{"compound": "TaReO6", "space_group": "C2", "method": "r2SCAN+rVV10", "volume [Å³/atom]": 13.2}
{"compound": "Cl₃O₂Pb₂Tl", "space_group": "C2/m, no. 12", "method": "optB86b-vdW", "volume [Å³/atom]": 22.8}
{"compound": "solid solution of 50 mol% ZnTe in CdTe, P-doped at a level of 10^18 cm⁻³, grown under hydrogen (10^−1 bar, 650 °C, anion share 0.8) and thermally annealed at 400 °C", "method": "VASP (PBEsol)", "remark": "in holes, at the solubility limit", "log10 of the doping limit per cm³": 18.54}
{"compound": "O₄Tl₂W", "space_group": "P3̄m1, no. 164", "method": "r2SCAN+rVV10", "volume [Å³/atom]": 19.2}
{"compound": "BaPd₂Si", "space_group": "Pmmn, no. 59", "system": "O interstitial defect (Oᵢ)", "method": "r2SCAN", "binding energy of one added O atom [eV]": 3.81, "volume that one added O atom takes up [Å³]": 6.7, "change of the cell's net moment with one O atom added [μB]": 0.00}
{"compound": "CoFePr₂Si₆(1 0 0) slab", "space_group": "P4mm, no. 99", "system": "spin polarisation off", "method": "r2SCAN", "surface energy [J/m2]": 1.36}
{"compound": "rock-salt SZr(1 0 0) slab", "space_group": "Fm3̄m, no. 225", "method": "r2SCAN", "surface energy [J/m2]": 0.23}
{"compound": "F₁₄Li₄O₇Re₄Se", "space_group": "Pma2, no. 28", "system": "spin polarisation off", "method": "r2SCAN+rVV10", "volume [Å³/atom]": 13.7}
{"compound": "CuNaO₂", "space_group": "C2/m, no. 12", "method": "HSE06", "theoretical least direct gap [eV]": 2.91}
{"compound": "Nb₂O₁₁Ra₅", "space_group": "Cm, no. 8", "method": "r2SCAN", "density [g/cm³]": 7.98, "cohesive energy [eV/atom]": 5.70}
{"compound": "Ga₂Ni₄Y", "space_group": "P4₂/mnm, no. 136", "method": "r2SCAN", "volume [Å³/atom]": 14.0}
{"compound": "Ag₃Bi₅I₁₂", "space_group": "R3, no. 146", "method": "r2SCAN", "volume [Å³/atom]": 41.8}